Computed values

C14H4S12 [P-1] (+2.4% biaxial strain in the (010) plane) was studied in HSE06+D3(BJ), where its effective mass of electrons equals 2.62 m0. Within DFT-HSE06, Ag2RaS4Si [I222] is found to have an effective mass of electrons of 0.25 m0. Cs2H6Si [Fm-3m] (+2% uniaxial strain along [001]) was studied in DFT-r2SCAN, where its effective mass of electrons equals 0.44 m0. Within r2SCAN+D3(BJ), Mo2S7TeW2 [P3m1] is found to have an effective mass of electrons of 0.42 m0.